Simulation summary

The band of the Si-O stretch of OH bonded to Si (2 modes per cell) at the reacting site before the step O-Ru(C5H5)* + H2O → O-Ru(OH)* + CpH (earlier: RuCp2 binds at O-H and loses Cp as CpH) on α-cristobalite SiO₂(101) slab bearing 4.9 single silanols (≡Si-OH) per square nanometer of surface (1.6 nm² cell) was studied in r2SCAN+rVV10 (remark: not checked against measurements), where its infrared intensity per cell for polarization perpendicular to the surface equals 130 km/mol.